DFT results

Within r2SCAN+rVV10, tetragonal Ga2AgTe4 (P-42m, No. 111) is found to have an electrons per atom (filled shells, Ag 4d) of 9.8, a band centre from the Fermi level (filled shells, Ag 4d) of -4.19 eV, an electrons per atom (filled shells, Ga 4s) of 1.1, a band centre from the Fermi level (filled shells, Ga 4s) of -7.15 eV, an electrons per atom (filled shells, Ga 4p) of 1.9 and an electrons per atom (filled shells, Te 5s) of 1.7.